Computed values

With r²SCAN+rVV10, we obtain for a substrate-free HfO2 film with a thickness of 5 cation layers, cut parallel to the (111) plane of the polar Pca21 crystal (polar axis c, at +3% biaxial strain, bare) (remark: this method missed its lab check) an expansion (+) or contraction (−) of the 1–2 cation layer spacing relative to bulk (numbering starts at the face the polarization points toward) of -2.2 %, an expansion (+) or contraction (−) of the 2–3 cation layer spacing relative to bulk (numbering starts at the face the polarization points toward) of 0.2 %, an expansion (+) or contraction (−) of the 3–4 cation layer spacing relative to bulk (numbering starts at the face the polarization points toward) of -0.8 % and an expansion (+) or contraction (−) of the 4–5 cation layer spacing relative to bulk (numbering starts at the face the polarization points toward) of -1.9 %.